low-density a-InGaZnO4 model with ρ = 5.53 g·cm⁻³, Zn atom (bonded to 4 O; to 5 O without the defect; 2.18 Å from the defect) at an O vacancy (charge 0; the missing O was bonded to 1 In, 1 Ga and 2 Zn; nearest metals In at 1.9 Å, Zn at 2.0 Å, Zn at 2.2 Å, Ga at 2.3 Å and Zn at 3.6 Å) / LAK on r2SCAN geometries (remark: such values missed their lab check; a learned potential made the glass; the sign means little, as η is near 1) / ⁶⁷Zn quadrupole coupling C_Q (eQV_zz/h): -14.7 MHz
HN(CH3)2(ads) → CH3NHCH2(ads) + H(ads) on the Cu(111) surface / harmonic transition-state theory on optB88-vdW//rev-vdW-DF2 (remark: the same calculation in rev-vdW-DF2 missed its lab check on barriers) / log10 of the forward rate coefficient in s⁻¹ at 200 °C: 0.8 / log10 of the forward rate coefficient in s⁻¹ at 300 °C: 3.0 / log10 of the forward rate coefficient in s⁻¹ at 400 °C: 4.6 / 300 °C reverse rate constant per site at unit coverages, log10(k/s⁻¹): 10.2 / log₁₀ of the surface reaction probability per collision from the gas phase at 300 °C: -6.2
C6H6 adsorbate on Al3Ti(110), Al-terminated / rev-vdW-DF2 (remark: this method missed its lab check on binding energies) / ΔG_ads (harmonic approximation, 200 °C, 10 Pa): 0.59 eV / ΔG_ads (harmonic approximation, 300 °C, 10 Pa): 0.81 eV / ΔG_ads (harmonic approximation, 400 °C, 10 Pa): 1.02 eV
trimolybdenum silicide in #223, 0.2 at.% excess Si / PBEsol + dilute-defect thermodynamics (remark: the same calculation in r2SCAN missed its lab check on diffusion in compounds; a lower path may exist; the path's top is no true saddle, so the barrier is a little low) / Q_eff (300 °C, Si interstitial, formation + migration): 5.54 eV
CHNH2(ads) → CHNH(ads) + H(ads) on the Ru(10-15) surface / optB88-vdW//rev-vdW-DF2 (remark: not checked against measurements) / surface reaction energy ΔE, each adsorbate in its own cell: -0.58 eV
amorphous InGaZnO4 with an amorphous SiO2 overlayer, In atom (bonded to 4 O at 2.03 to 2.49 Å and 1 N at 2.09 Å; bonded to the added N; at the interface) at an O vacancy with added N (charge -1; 0.9 Å into the amorphous InGaZnO4 from the interface) in a stack / r2SCAN ΔSCF on HSE06 geometries (remark: atoms' shifts narrowly missed their lab check; one small model of the interface) / In 3d core-level shift (CLS) referenced to the same atom in the defect-free cell: -0.89 eV
dissociative ionization of gas-phase MoCl5(AsH3) by electron impact to give MoCl4(AsH3)⁺ + Cl + 2e⁻ / B2GP-PLYP-D3(BJ)//ωB97X-D3(BJ) (remark: not checked against measurements) / 0 K thermochemical threshold energy: 10.20 eV
fragmentation of an isolated MoO2Cl2(AsH3) molecule into MoO2Cl2⁻ and AsH3 upon electron attachment / B2GP-PLYP-D3(BJ)//ωB97X-D3(BJ) (remark: not checked against measurements) / 0 K thermochemical threshold energy: -2.15 eV
bare W(110), inhibitor layer of 1-hexene (bound by BuCHCH2 → C6H11* + ½ H2), 1.48 nm² cell / r2SCAN+rVV10 (remark: this method missed its lab check on layers' densities and losses) / incremental reaction energy per molecule from 0 to 0.7 molecules per nm²: -2.25 eV / incremental reaction energy per molecule from 0.7 to 1.3 molecules per nm²: -2.39 eV / incremental reaction energy per molecule from 1.3 to 2 molecules per nm²: -1.73 eV / incremental reaction energy per molecule from 2 to 2.7 molecules per nm²: -2.15 eV / incremental reaction energy per molecule from 2.7 to 3.4 molecules per nm²: -0.46 eV / incremental reaction energy per molecule from 3.4 to 4 molecules per nm²: 0.03 eV
N on O's site in amorphous In-Ga oxide (In:Ga = 1:5), at an O site originally bonded to Ga at 1.87 Å, Ga at 1.91 Å, Ga at 1.92 Å / HSE06 (relaxed in HSE06) (remark: a learned potential made the glass; not checked against measurements, and a related check on crystals missed; one site in one model) / effective correlation energy U: 0.13 eV
(121) twin interface in C54-phase TiSi2, with a the shortest axis and c the longest / LAK + Landauer transport (remark: the same calculation in r2SCAN missed its lab check on pure metals' clean boundaries) / specific resistance (resistance × area): 2.11 fΩ m² / mean reflection coefficient for electrons: 57.3 % / Landauer G/A: 0.2721 ×10¹⁵ S/m²
Mo(110), with half a layer of O in threefold hollows (2×1), C atom (bonded to 3 H and O; C-O 1.40 Å; one of 2 alike) of intact adsorbed Hf(OMe)4, coverage 0.89 per nm² / r2SCAN on r2SCAN+rVV10 geometries / Bader atomic charge q(C) in the electronic ground state: 0.55 e
threefold-coordinated Ga atom with one dangling bond and three N neighbours, near the interface between SiO2 and the polar faces of GaN, 0.7 Å into the GaN from interface 1, the Ga face, (0001), of GaN against SiO2, total charge 0, reaction: Ga-H + HF → Ga-F + H2 / RPBE (remark: one path at one site in one model; the H2 is bound to the site; an end point may not be fully relaxed; more than one step, with one saddle converged; the path dips below its end; not checked against measurements) / reverse reaction barrier: 0.84 eV
gaseous Ir(Me-amd)(chd), Me-amd: N,N'-dimethylacetamidinato, chd: 1,3-cyclohexadiene / ωB97M-V//PBE0-D3(BJ) / ground-state spin multiplicity: 1
Sc(N(CH3)2)3 adsorbed on Al/Sc-terminated Al3Sc(111) / detailed balance with unit sticking on optB88-vdW//rev-vdW-DF2 (remark: the same calculation in rev-vdW-DF2 missed its lab check on binding energies) / log10 of the thermal desorption rate constant k_des in s⁻¹ at 200 °C: -10.4 / log10 of the thermal desorption rate constant k_des in s⁻¹ at 300 °C: -5.1 / log10 of the thermal desorption rate constant k_des in s⁻¹ at 400 °C: -1.4
diamond cubic silicon in #227, substitutional manganese dopant, net spin 3 μB at charge 0 and 4 μB at charge -1 / hybrid DFT (HSE06) (remark: may be a broken-symmetry spin state; such barriers missed their lab check, and real ones can be far lower) / electron capture barrier from Marcus theory (initial charge state 0): 0.42 eV / activation barrier for capture of a hole at charge -1, Marcus model: 0.64 eV
amorphous oxide with a metal composition of In:Ga:Zn = 1:1:2, Zn atom (bonded to 4 O; 3.47 Å from the defect) at an O vacancy holding one H (charge +1; as H on metal; the missing O was bonded to 1 In and 3 Zn; nearest metals Zn at 1.8 Å, In at 2.1 Å, Zn at 2.3 Å, Zn at 2.5 Å and Zn at 3.6 Å) / LAK on r2SCAN geometries (remark: such values missed their lab check; a learned potential made the glass) / ⁶⁷Zn quadrupole coupling C_Q (eQV_zz/h): -21.0 MHz
YAuAl intermetallic in #62, r2SCAN structure, axes b < a < c / DFT-PBEsol / G/A (ballistic) across (001): 0.319 ×10¹⁵ S/m² / G/A (ballistic) across (100): 0.332 ×10¹⁵ S/m² / G/A (ballistic) across (010): 0.550 ×10¹⁵ S/m² / G/A (ballistic) across (110): 0.493 ×10¹⁵ S/m² / G/A (ballistic) across (101): 0.332 ×10¹⁵ S/m² / G/A (ballistic) across (011): 0.514 ×10¹⁵ S/m²
rutile TiO2 with 1 Be for Ti and 2 interstitial H in 8 formula units, lowest arrangement found, stress-free, space group P1, the ideal rutile cell's axes a ≤ b, single domain at 0 K and fixed strain / r2SCAN+rVV10 with PBEsol's Born charges and ε∞ (remark: this method missed its lab check; the rutile cell is partly reconstructed; the cell is polar, so this may be a frozen ferroelectric's response; undoped rutile TiO2 comes out much too soft) / relative permittivity εr in the b direction from the D–E chord between ±1 MV/cm: 63.9 / induced polarization along b at 1 MV/cm (stiffer sense): 5.46 μC/cm² / stored energy density U under an electric field of 1 MV/cm in the less polarizable sense along b: 2.72 J/cm³ / b-axis polarization induced by a 1 MV/cm field of the softer polarity: 5.67 μC/cm² / stored energy density U under an electric field of 1 MV/cm in the more polarizable sense along b: 2.86 J/cm³
amorphous In-Ga-Zn oxide (In:Ga:Zn = 1:1:4), Ga atom (neighbours O at 1.81, 1.81 and 1.84 Å; H at 1.73 Å; nearest metal Zn at 2.72 Å; 1.73 Å from the defect) at an O vacancy holding two H (charge 0; as two H on metals; the missing O was bonded to 1 Ga and 2 Zn; nearest metals Zn at 1.8 Å, Zn at 1.9 Å, Ga at 2.4 Å, Zn at 3.3 Å and Ga at 3.3 Å) / r2SCAN ΔSCF (remark: not checked against measurements; a learned potential made the glass) / Ga 2p XPS binding energy shift vs. the mean over Ga atoms in the defect-free film: 0.44 eV
α-alumina in #167, tin-on-aluminum substitution, charge -1, no free-carrier scattering, 1e20 defects/cm³, averaged over directions / PBEsol (partly with r2SCAN force constants) + T-matrix and Boltzmann transport (remark: the same calculation in r2SCAN missed its lab check on dopants that give free carriers; the defect's scattering is probably a little low; may not be converged in the phonon mesh) / relative reduction in κph (300 K): 32 % / 300 K thermal resistivity rise due to defects: 13 m K/kW
V_O defect in the interface region of a-Al2O3 on a-InGaZn4O7, 0.2 Å into the amorphous Al2O3 from interface 1, at a site bonded to 1 Al + 1 Ga + 2 Zn / DFT (r2SCAN) (remark: one site in one model; a metastable level in HSE06; a nearby site is lower; a lower state of another sort isn't counted; not converged with the cell's size; the same calculation in HSE06 missed its lab check) / (+1/0) charge transition level above the a-InGaZn4O7 VBM: 1.25 eV
TiC in Fm-3m, Mn on C's site, rich limits set by the pure elements or spontaneous vacancies, ignoring other compounds / PBEsol on r2SCAN geometries (remark: not checked against measurements) / solution energy of Mn under Ti-rich conditions, relative to bulk Mn: 4.48 eV / solution energy of Mn under C-rich conditions, relative to bulk Mn: 5.15 eV
fluorinated (-111) facet of m-ZrO2 carrying 18.0 F per square nanometre, reaction Zr(OCH3)2* + F* + CH3OH(g) → Zr(OCH3)3* + HF(g) at a top Zr atom (originally bonded to already come out onto the surface, 6.4 Å from its site, and has 6 F), in a rebuilt form of the surface, 1.33 nm² cell / HSE06-D3(BJ)//r2SCAN+rVV10 (remark: not checked against measurements; includes a rearrangement of the surface; the surface has many rebuilt forms, and lower ones may exist; the surface is metastable, as it has a lower form) / ΔE of ligand uptake: 0.19 eV